The reaction H* + H* → H2(g) (recombinative desorption) at the two atoms of one dimer (Si-H and Si-H) on otherwise clean (001) surface of Si0.5Ge0.5, 2×1 reconstructed (2.46 nm² cell) was studied in RPBE//r²SCAN+rVV10 (remark: not checked against measurements; one random arrangement of the alloy), where its reaction energy (to the separated products) equals 1.57 eV, its reaction energy (to the adsorbed products, before desorption) equals 1.60 eV and its desorption energy of the gaseous product equals -0.02 eV.
MoCl5 adsorbed on a full inhibitor layer of ethanol (bound by EtOH + OH* → C2H5O* + H2O; 4.7 per nm²) on amorphous Ta2O5 with 4.7 OH per nm² (1.27 nm² cell, gas at 10 Pa) was studied in transition-state theory on HSE06-D3(BJ)//r²SCAN+rVV10 (remark: not checked against measurements; it binds more strongly between the inhibitors; one patch of a glass that a learned potential made; rates may be too high at low temperature; the slab has a lower form; with estimated vibrations), where its log10 of the equilibrium fractional coverage by the intact molecule, ignoring reactions (400 °C) equals -8.6.
the first transition state (TS1) along the pathway by which HF breaks the Ge–Te bond of GeH2(OH)-TeGeH3 (a cluster representing GeTe) in water (3 further explicit waters, etchant at 1 mol/L, associative path; at this point: Ge-F forms and 2 H transfers) was studied in ωB97M-V/SMD//B3LYP-D4, where its Ge-Te Wiberg bond order (bond to the leaving group) equals 0.77, its intrinsic atomic orbital charge on the central Ge equals 0.88 e, its intrinsic atomic orbital charge on the leaving Te equals -0.38 e and its Ge-F Wiberg bond order (forming bond) equals 0.26.
Within r²SCAN, ordered Si-for-N substitution (1 per 8 N sites) in GaN (gallium(III) nitride) (P63mc) (wurtzite structure, neutral Ga8N7Si cell of symmetry P3m1) is found to have a mean lattice constant a (of the host's cell) of 3.271 Å, a mean lattice constant c (of the host's cell) of 5.414 Å and a volume change per Si atom (from the pure host) of 17.9 Å³.
B occupying a single Ru vacancy in CsCl-type RuSi, 2.2 Å below the mixed Ru–Si termination of the (110) surface (B relaxes off the site) was studied in rev-vdW-DF2, where its height of B above the clean surface's top atoms equals -1.29 Å, its displacement of B from the lattice site equals 1.32 Å, its distance from B to the nearest Ru equals 2.07 Å, its distance from B to the nearest Si equals 2.21 Å, its Bader charge of B equals -0.08 e and its largest displacement of a host atom equals 0.85 Å.
an isolated pair of neutral Na and Hg atoms (lowest electronic state found, head-on collision, by centre-of-mass energy) was studied in scalar-relativistic MP2 (remark: not checked against measurements), where its distance of closest approach (at 1000 eV) equals 0.548 Å.
Within DD-PBE0, a-InGaZnO (In:Ga:Zn = 1:3:6) with one O atom replaced by Cl (at an O site originally bonded to In at 2.12 Å, Zn at 2.15 Å, In at 2.29 Å, In at 2.41 Å) (remark: a learned potential made the glass; not checked against measurements; one site in one model; includes a lasting rearrangement of the glass) is found to have a transition level below conduction band (+1/-1) of 0.59 eV.
Within r²SCAN, an O atom (bonded to 2 Ga and 2 Zn; 3.41 Å from the defect) at an O vacancy holding two H (charge 0; as two H on metals; the missing O was bonded to 2 Ga and 1 Zn; nearest metals Ga at 1.9 Å, Zn at 2.1 Å, Ga at 2.5 Å, Ga at 3.1 Å and Zn at 3.4 Å) in amorphous InGaZnO4 (remark: not checked against measurements; a learned potential made the glass; with the core hole its sign may differ) is found to have an initial-state O 1s binding-energy shift (relative to its element's mean in the defect-free film) of 1.03 eV and an initial-state O 1s binding-energy shift (relative to the same atom without the defect) of 0.33 eV.
Within r²SCAN, a V_Al center in AlZr3 (Pm-3m) is found to have a relaxation volume (216-site supercell) of -1.9 Å³ and a distance from the vacant site to the nearest Zr atom of 3.14 Å.
The etch step (*N)2(*NH)Si(NH2) + H2O(g) → (*N)2(*NH)Si(OH) + NH3(g) (H2O replacing NH2) on amorphous Si3N4 with 4.3 NH2 and 4.3 NH per nm² (at the Si that starts bonded to N at 1.71, N at 1.71, N at 1.81 and N at 1.85 Å, whose 1.71 Å bond breaks, 1.16 nm² cell) was studied in transition-state theory on HSE06-D3(BJ)//r²SCAN+rVV10 (remark: r2SCAN+rVV10 missed its lab check on barriers; its edge-sharing tetrahedra may be unusually reactive; one patch of a glass that a learned potential made; one site of one small amorphous model; other bonds change too; the surface is metastable, as it has a lower form), where its log10 of the rate of crossing the barrier in s⁻¹ (from the gas at 1 Torr, per free site, 25 °C) equals -14.8, its log10 of the rate of crossing the barrier in s⁻¹ (from the gas at 1 Torr, per free site, 250 °C) equals -7.7, its log10 of the rate of crossing the barrier in s⁻¹ (from the gas at 1 Torr, per free site, 600 °C) equals -3.8, its log10 of the rate constant of crossing the barrier in s⁻¹ (from the adsorbed state, 25 °C) equals -10.6, its log10 of the rate constant of crossing the barrier in s⁻¹ (from the adsorbed state, 250 °C) equals -1.0 and its log10 of the rate constant of crossing the barrier in s⁻¹ (from the adsorbed state, 600 °C) equals 4.0.
Within PBEsol, S substituting for Mo at the coincidence interface of tetragonal MoSi2(110) with β-Si3N4(0001) (one solute atom per 0.53 nm², matched at 3:1 surface cells, rotated by 29.9°, Si3N4 strained by 3.1% and 2.8%) (remark: not checked against measurements; an idealized interface, with no sites tried inside the Si3N4) is found to have a segregation energy from a substitutional site in bulk MoSi2 (negative if bound) (most stable site) of -4.45 eV.
Within optB88-vdW//rev-vdW-DF2, the reaction Ru(EtCp)2* + O* → Ru(cyclo[C(CHCH3)CHCHCHCH])(EtCp)* + OH* on Ru(0001) precovered with 7.5 O per nm² (1.59 nm² cell) (remark: the same calculation in rev-vdW-DF2 missed its lab check on clean surfaces' barriers) is found to have an activation barrier from the separately adsorbed reactants of 1.55 eV.
Within PBEsol + Landauer transport, the intrinsic stacking fault on (1 1 1) with displacement vector 1/6[1 1 -2] in fcc Al (remark: the same calculation in r2SCAN missed its lab check) is found to have a specific resistance of 0.106 fΩ m², a mean electron reflection probability of 13.5 % and a Landauer conductance per area of 1.275 ×10¹⁵ S/m².
a free-standing (-101) film of 8 cation layers cut from monoclinic (P21/c) HfO2 (with 3 H2O taken up on each face per 35 Å² cell) was studied in r²SCAN+rVV10 (remark: not checked against measurements; sensitive to the arrangement of H; the k-mesh can miss a band edge), where its electron affinity (from the bulk band edge, face with the higher vacuum level) equals 1.83 eV and its electron affinity (from the bulk band edge, face with the lower vacuum level) equals 1.76 eV.
Within ωB97M-V//ωB97X-D3(BJ), the gas-phase dissociative electron attachment e⁻ + Si(iBu)F3 → Si(iBu)F2 + F⁻ (remark: not checked against measurements) is found to have a thermochemical threshold energy at 0 K of 3.74 eV.
AlCl3 on Si(100)-(2×1) with each dimer atom capped by a single H (coverage 0.85 per nm², intact) was studied in ωB97M-V//r²SCAN+rVV10 (remark: not checked against measurements; counts from the monomer, though the vapour can be largely dimers), where its adsorption energy (negative if bound) equals -0.81 eV.
Within rev-vdW-DF2, Cu in place of one Mo atom 1.7 Å below the Si-terminated hexagonal MoSi2(10-11) surface (remark: this method missed its lab check on pure metals) is found to have a substitution energy (Cu taken from solid Cu, Mo returned to solid Mo) of 1.90 eV and a segregation energy (from the like site 4.6 Å deep, negative if this site is favored) of -0.83 eV.
Within HSE06, polar orthorhombic (Pca21) Hf0.5Zr0.5O2 with Be on 9.38% of the cation sites and compensating vacancies on 4.69% of the O sites (stress-free, one quasi-random Zr15Hf14Be3O61 cell) is found to have a mean static permittivity (at fixed strain) of 21.8, a static permittivity along the long axis a (at fixed strain) of 20.5, a static permittivity along b (at fixed strain) of 21.6 and a static permittivity along the polar axis c (at fixed strain) of 23.2.
Within CCSD(T)//ωB97X-D3(BJ), the gas-phase dissociative electron attachment e⁻ + GaMe2(NSi2H6) → GaMe2 + NSi2H6⁻ (remark: not checked against measurements) is found to have a thermochemical threshold energy at 0 K of 1.43 eV.
Within r²SCAN, Ru on Ti's site in Ti2AlN (P63/mmc) (remark: not checked against measurements) is found to have a solution energy (against bulk Ru and bulk Ti) of 2.17 eV.
The close-packed ledge of type A, with a fourfold microfacet, on (111)-oriented surfaces of CoSi2 (cobalt disilicide) (fluorite structure, unreconstructed, terrace ending in a whole Si-Co-Si layer, one layer high, from the vicinal (335) surface with terraces 11.9 Å wide, second lowest-energy edge termination in PBEsol at midway chemical potentials, whose least coordinated atom is Si with 5 neighbours, stoichiometric) was studied in PBEsol (remark: such dipoles came out smaller than the few measured ones), where its step dipole moment per period (positive if it lowers the work function) equals 0.260 D.
A La_B center in c-boron nitride (in the growth that favours it most, with chemical potentials relative to the elements of -2.55 eV for La and -1.6 eV for B) was studied in r²SCAN with HSE06 band edges (remark: not converged with the cell's size; an unsure finite-size correction; not checked against measurements), where its formation energy with Fermi level at valence band top (charge +2) equals 13.27 eV.
Within r²SCAN, a Ga_i center in θ-aluminium oxide (in the lowest form on its migration path) (remark: a rival form or path lies close; not checked against measurements) is found to have a lowest principal value of the elastic dipole (positive if it expands the crystal) (charge +1, Fermi level at the valence band top) of 14.7 eV, a middle principal value of the elastic dipole (positive if it expands the crystal) (charge +1, Fermi level at the valence band top) of 25.2 eV and a highest principal value of the elastic dipole (positive if it expands the crystal) (charge +1, Fermi level at the valence band top) of 40.9 eV.
Within ωB97M(2)//PBE0-D3(BJ), the gas-phase reaction CFCl3 → CFCl2 + Cl is found to have a bond dissociation enthalpy at 298 K of 314.9 kJ/mol.